Computed values

[r2SCAN] Ni8AlGe3 (No. 6): total magnetic moment per atom = 0.00 μ_B/atom
[r2SCAN] cinnabar-type mercury selenide (No. 152): total magnetic moment per atom = 0.00 μ_B/atom
[r2SCAN+U] Mg7NiO8 (P4/nmm): total magnetic moment per atom = 0.00 μ_B/atom
[r2SCAN+rVV10] CdTe3 (C2/c): total magnetic moment per atom = 0.00 μ_B/atom